* reaction CH3NH2* → CH3NH* + H* on Si-terminated ZrSi2(021) (axes c < a < b): RPBE//rev-vdW-DF2 (remark: not checked against measurements) energy of reaction with all species adsorbed separately -0.93 eV
* the reaction MoO(NH)Cl* + H* → MoO(NH)* + HCl* on Mo/N-terminated β-Mo2N(001): rev-vdW-DF2 (remark: this method puts whole depositions too far uphill) energy of reaction with all species adsorbed separately 1.54 eV
* dissociation step *Mo(OH)Cl4 → *MoCl4 + *OH on the (110) facet of Mo: RPBE//rev-vdW-DF2 (remark: this method puts whole depositions too far uphill) energy of reaction with all species adsorbed separately -0.93 eV
* amorphous SiO2 with 4.1 OH/nm², reaction O-H* + AlMe2(OiPr) → O-AlMe(OiPr)* + CH4 (AlMe2(OiPr) = isopropoxodimethylaluminium), surface cell area 1.45 nm²: rev-vdW-DF2//r2SCAN+rVV10 (remark: not checked against measurements; one patch of a glass that a learned potential made; the gaseous product is hardly bound there; the slab has a lower form) reaction energy to the adsorbed products, relative to the separated reactants -2.19 eV
* step in which adsorbed CH3C(CH)CC(CH)CH3 and adsorbed O react to give adsorbed CH3C(C)CC(CH)CH3 and adsorbed OH on Ru(10-11): rev-vdW-DF2 (remark: not checked against measurements) energy of reaction with all species adsorbed separately 0.29 eV
* F-terminated Si0.5Ge0.5(100)-(2×1) surface with one F per dimer atom, etch step H(g) → H (on the site's own Si), with the surface's Ge-Si parted (the first reaction of H• near the Si-Ge dimer bond of (*Ge)2(*GeF)SiF), 1.22 nm² cell, Si site starting with one 1.59 Å bond to F and 2.38, 2.39 and 2.46 Å bonds to Ge: r2SCAN+rVV10 (remark: not checked against measurements; its electronic state is in doubt; one random arrangement of the alloy) reaction energy from the separated reactants to the product -1.33 eV
* elementary step CH3CH* + * → CH2CH* + H* on Rh(211): rev-vdW-DF2 (remark: not checked against measurements) energy of reaction with all species adsorbed separately -0.23 eV
* elementary step CHCOH* + * → CHCO* + H* on Cu(111): optB88-vdW//rev-vdW-DF2 (remark: not checked against measurements) energy of reaction with all species adsorbed separately -0.24 eV
* amorphous SiBCN with 8% H (modelled as Si28B24N54C8H10), reaction Si-N + H2O → Si-OH + H-N of one molecule with one Si-N bond, at one 1.74 Å bond picked as typical, with the attacked Si bonded to 4 N, and the leaving N to 1 B and 2 Si at angles of 116° and 121° to the bond: rev-vdW-DF2 on r2SCAN+rVV10 geometries (remark: the same calculation in r2SCAN+rVV10 missed its lab check on reaction energies; the glass is a bond-switching model; other bonds change too; this glass's gap and easiest reactions may be those of defects; the attacked bond doesn't fully break) energy change on reaction, starting from the free gas and the gas-free glass (negative when favoured) 0.67 eV
* F–Si bond cleavage in adsorbed SiF on W(110), leaving F* and Si*: rev-vdW-DF2 (remark: not checked against measurements) energy of reaction with all species adsorbed separately 0.31 eV
* reaction acac* → CH3C(CH)O* + CH3CO* on Ir(211), acac: acetylacetonate: optB88-vdW//rev-vdW-DF2 (remark: not checked against measurements) energy of reaction with all species adsorbed separately -0.56 eV
* cleavage of chain-like *C6 into *CCCC and *C2 on the Al-terminated (100) facet of RuAl, chain-C6: a chain of bare carbon atoms: optB88-vdW//rev-vdW-DF2 (remark: not checked against measurements) energy of reaction with all species adsorbed separately 0.35 eV
* hydroxylated TiO2 (anatase) (001), 4.7 terminal OH/nm^2, reaction O-H* + TiCl4 → O-TiCl3* + HCl (first ligand exchange), 1.28 nm² supercell: ωB97M-V//r2SCAN+rVV10 (remark: not checked against measurements; other bonds change too) overall reaction energy, from separated reactants to separated products -0.31 eV, energy change from separated reactants to products still adsorbed on the surface -0.66 eV, E_des of the gaseous product 0.36 eV
* reaction Ni(CO)* → Ni* + CO* on Ni/Si-terminated NiSi(111) precovered with 13.0 Si per nm², supercell area of 1.16 nm²: optB88-vdW//rev-vdW-DF2 (remark: this method puts whole depositions too far uphill) energy of reaction with all species adsorbed separately 0.97 eV
* bare TiN(100) slab, reaction Ru(EtCp)2 → C14H17Ru* + H* (by C-H scission, on the surface's metal atoms; Ru(EtCp)2 = bis(ethylcyclopentadienyl)ruthenium) at a full inhibitor layer of ethanol (bound by EtOH → C2H5O* + ½ H2; 6.7 per nm²), surface cell area 1.78 nm²: r2SCAN+rVV10 (remark: not checked against measurements; other bonds change too) reaction energy to the adsorbed products, relative to the separated reactants 1.69 eV
* organosilicate glass (SiCOH) with CH3/Si = 1 (Si22C22O33H66 model), reaction Si-O + HCl → Si-Cl + H-O of one molecule with one Si-O bond, at one 1.64 Å bond picked for a low transition state, with the attacked Si bonded to O at 1.61, O at 1.64, O at 1.64 and C at 1.84 Å, and the leaving O to 2 Si at an angle of 127° to the bond: r2SCAN on r2SCAN+rVV10 geometries (remark: the same calculation in r2SCAN+rVV10 missed its lab check on reaction energies; the glass is a bond-switching model) energy change on reaction, starting from the free gas and the gas-free glass (negative when favoured) 0.35 eV